1. Cu3Au-type NiPt3: r2SCAN+rVV10 (remark: doubtful) spin polarization near E_F -47.44 %
2. FeCo2NiB2 in Fmm2: PET-OMat-S (machine-learned potential) atomic volume 8.8 Å3/atom
3. Ge1 Ni2 Si1 Ti2 in No. 99: GGA-PBEsol elastic constant C33 333.5 GPa, elastic constant C44 80.97 GPa, ħω_p (directional average) 2.119 eV, in-plane Drude plasma frequency 2.126 eV, free-carrier plasma energy in the c direction 2.106 eV, orientation-averaged ρλ product 27.25 10⁻¹⁶ Ω m²
4. K2TiCl2I4 in C2/m: PET-OMat-S+D3(BJ) (machine-learned potential) formation energy per atom -1.60 eV per atom